* adsorbed cyclo-CCH(O)CH2CH2CCHCH2CH on the (0001) surface of ruthenium: rev-vdW-DF2 shortest interfacial O–Ru bond, adsorbate O to surface Ru 1.96 Å, shortest interfacial C–Ru bond, adsorbate C to surface Ru 2.09 Å, O–C bond length in the adsorbate 1.42 Å, largest C-C bond length inside the adsorbate 1.54 Å